| Formula | Theory | d_min(Ti–N), adsorbate Ti to surface N [Å] | Shortest bond from adsorbate Ti to surface Ti [Å] | d_min(Br–Ti), adsorbate Br to surface Ti [Å] | d_min(N–Ti), adsorbate N to surface Ti [Å] | d(Ti–Br) in the adsorbate [Å] | d(Ti–N) in the adsorbate [Å] |
|---|---|---|---|---|---|---|---|
| TiNBr adsorbed on TiN(100) exposing both N and Ti atoms | rev-vdW-DF2 | 1.93 | 2.74 | 2.87 | 1.84 | 2.53 | 1.78 |